{"formula": "complexation equilibrium [La(H2PO4)(H2O)8]²⁺ + H2PO4⁻ ⇌ [La(H2PO4)2(H2O)7]⁺ + H2O in water", "case": "ligand, in any protonation state: phosphate", "xc": "ωB97M-V/SMD//B3LYP-D4 with no outer waters", "remark": "this method missed its lab check; the method's mean absolute error on like measurements is 9.3 log units", "log10 of the complex formation constant at 25 °C": 5.5, "standard free energy of reaction (ΔG°_r, 25 °C) [kJ mol⁻¹]": -31.4}
{"formula": "aqueous-phase substitution reaction [Cu(NH2OH)2(H2O)]⁺ + NH2OH → [Cu(NH2OH)3]⁺ + H2O", "case": "ligand, in any protonation state: hydroxylamine", "xc": "ωB97M-V/SMD//B3LYP-D4 with no outer waters", "remark": "this method missed its lab check; the method's mean absolute error on like measurements is 9.3 log units", "log10 of the complex formation constant at 25 °C": 0.7, "standard free energy of reaction (ΔG°_r, 25 °C) [kJ mol⁻¹]": -3.9}
{"formula": "formation of [Ru(C2H7NO)2(H2O)2]²⁺ from [Ru(C2H7NO)(H2O)4]²⁺ and C2H7NO with release of 2 H2O in aqueous solution", "case": "ligand, in any protonation state: ethanolamine", "xc": "ωB97M-V/SMD//B3LYP-D4 with 12 explicit outer waters", "remark": "this method missed its lab check; the method's mean absolute error on like measurements is 2.5 log units", "log10 of the complex formation constant at 25 °C": 10.0, "standard free energy of reaction (ΔG°_r, 25 °C) [kJ mol⁻¹]": -57.3}
{"formula": "[Ce(H2O)8]³⁺(aq) + NO2⁻(aq) ⇌ [Ce(NO2)(H2O)7]²⁺(aq) + H2O", "case": "ligand, in any protonation state: nitrite", "xc": "ωB97M-V/SMD//B3LYP-D4 with 12 explicit outer waters", "remark": "this method missed its lab check; the method's mean absolute error on like measurements is 2.5 log units", "log10 of the complex formation constant at 25 °C": 4.4, "standard free energy of reaction (ΔG°_r, 25 °C) [kJ mol⁻¹]": -25.3}